DFT results

La2Pd6Zn (P-3m1), neutral B in an interstitial position, 27-atom supercell, referenced to the pure elements
functional: PET-MAD-S 1.6 (machine-learned potential)
defect formation energy: 0.79 eV

MgZrRhIn (F-43m), neutral Zr vacancy, 32-atom cell, from the pure elements
functional: hybrid DFT (HSE06)
remark: doubtful: it includes the strain energy of another functional's geometry
defect formation energy: 0.49 eV

Sc2InAl3N6 (P-3m1), neutral native N interstitial, 48-atom supercell, referenced to the pure elements
functional: DFT (r2SCAN)
defect formation energy: 4.36 eV

Li2H4O2BrI (Pmm2), neutral H vacancy (site 1 of 2), 40-atom cell, from the pure elements
functional: PET-OMat-S (machine-learned potential)
defect formation energy: 1.89 eV

Nb6Si5 (C2/c), neutral Si monovacancy (next to 8 Nb and 2 Si), Si-rich environment, 44 atoms per supercell
functional: PET-OMat-S (machine-learned potential)
defect formation energy: 2.52 eV

Ga3BN2As2 (Cm), neutral N-on-B antisite, 32-atom cell, from the pure elements
functional: DFT-PBEsol
defect formation energy: 3.37 eV

Ba4SeTe3 (Cmmm), neutral H interstitial, 32-atom cell, from the pure elements
functional: hybrid DFT (HSE06)
remark: doubtful: it includes the strain energy of another functional's geometry
defect formation energy: 2.03 eV

BaCuSi (P213), neutral Si monovacancy, 24-atom supercell, referenced to the pure elements
functional: PET-MAD-S 1.6 (machine-learned potential)
defect formation energy: 1.56 eV